First-principles data

HSE06 run on Y3Sb2Se in P-3m1, (11-20) surface plane, 8.5 Å thick finished: work function φ = 3.5 eV
HSEsol+SOC run on BaSrRhGe in R3m, (11-20) surface, 4.3 Å film finished: work function φ = 2.6 eV
HISS run on IrCu, (100)-oriented film, roughly 11 Å in thickness, a {111} face of the cubic parent, outermost copper substituted with aluminum finished: work function φ = 5.3 eV
PBEsol run on Nb4GaC2P in P-6m2, (11-20) surface plane, 8.0 Å thick finished: work function φ = 3.8 eV
r²SCAN run on ScAuIn in P-6m2, (11-20) surface plane, 9.3 Å thick finished: work function φ = 4.4 eV
HSE06 run on Ta2Mo5 in R-3m, (10-11) surface plane, 7.6 Å thick finished: work function φ = 4.0 eV
r²SCAN+rVV10 run on BaNi2Ge in R-3m, (11-20) surface, 8.2 Å film finished: work function φ = 3.0 eV
r²SCAN run on Pt3CuAl6 in P3m1, (11-20) surface plane, 4.2 Å thick finished: work function φ = 4.7 eV
HSE06 run on RuFeRhGa in F-43m, (110) surface plane, 6.3 Å thick (remark: doubtful) finished: work function φ = 4.6 eV
HSE12s run on PdTeSe in P2_1/m, (010) surface plane, 9.8 Å thick finished: work function φ = 4.8 eV
PBEsol run on Rh4PdGa5 in P4/mmm, (101) surface plane, 11.6 Å thick finished: work function φ = 4.2 eV
PBEsol run on Sr2ZnGa2 in C2/m, (010) surface plane, 4.7 Å thick finished: work function φ = 2.6 eV
PBEsol run on Heusler TiNi2Ga in Fm-3m, (110) surface plane, 6.2 Å thick finished: work function φ = 4.3 eV
LDA run on Ti2Nb, (001)-oriented film, thickness ~13 Å, Hf replacing the outermost Ti atoms finished: work function φ = 3.6 eV
PBEsol run on Zr5NO2, (110) film, about 10 Å thick (on the ordered crystal's own axes) finished: work function φ = 3.2 eV
PBEsol run on Pd2Au3CuSn6 in C2/m, (110) surface, 4.1 Å film finished: work function φ = 4.2 eV